With HSE, we obtain for BeZn3Al4Sb4Te4 in #6 a Δn at 248 nm (HSE06 bands) of 0.234 and a HSE06 refractive index at 248 nm of 2.95.

Calculations on CuAl2AsSe2 in I-4m2 with HSE yield a Δn at 248 nm (HSE06 bands) of 0.022 and a HSE06 refractive index at 248 nm of 3.48.